Computed values

Q: What does RPBE//rev-vdW-DF2 give for an AlCl overlayer on the Al/Cu-terminated θ-CuAl₂(101) surface (periodic surface cell of 1.41 square nanometres) (remark: not checked against measurements)?
A: The mean adsorption energy per adsorbate (negative if bound) (0.7 per nm²) is -1.69 eV, the mean adsorption energy per adsorbate (negative if bound) (4.3 per nm²) is -1.66 eV, the mean adsorption energy per adsorbate (negative if bound) (5.7 per nm²) is -1.59 eV, the mean adsorption energy per adsorbate (negative if bound) (7.1 per nm²) is -1.55 eV, the mean adsorption energy per adsorbate (negative if bound) (8.5 per nm²) is -1.47 eV and the mean adsorption energy per adsorbate (negative if bound) (9.9 per nm²) is -1.36 eV.